When LuZn2(110) (space group Imma) (3.7 Å film) is calculated with HISS (remark: doubtful: it includes the strain energy of another functional's geometry), the γ_surf is 1.50 J/m^2.
We ran HSE12s on BaCaSb(100) (space group P4/nmm) (12.3 Å film) (remark: doubtful: it includes the strain energy of another functional's geometry) and found that its γ_surf is 0.36 J/m^2.
When YRu2CP(100) (space group Cmcm) (3.7 Å film) is calculated with r²SCAN+SOC (remark: doubtful: it includes the strain energy of another functional's geometry), the γ_surf is 1.94 J/m^2.
When Rh2Pt3(110) (space group I4/mmm) (7.7 Å film) is calculated with HISS (remark: doubtful: it includes the strain energy of another functional's geometry), the γ_surf is 2.31 J/m^2.
We ran PET-OMat-S (machine-learned potential) on C49-TiSi2(110) (10.2 Å film) and found that its γ_surf is 1.81 J/m^2.
When Sr2PtIn6(10-10) (space group P-3m1) (22.8 Å film) is calculated with HSEsol (remark: doubtful: it includes the strain energy of another functional's geometry), the γ_surf is 0.62 J/m^2.
We ran HSE on SrSc4Zn5(110) (space group P4/mmm) (9.6 Å film) (remark: doubtful: it includes the strain energy of another functional's geometry) and found that its γ_surf is 1.11 J/m^2.
We ran PET-OMat-S (machine-learned potential) on K2PuCl6(001) (space group C2/m) (12.0 Å film) (remark: doubtful: the cells may differ in a second way, such as a distortion that only some of them made, so their differences needn't come from the stated change) and found that its γ_surf is 0.06 J/m^2.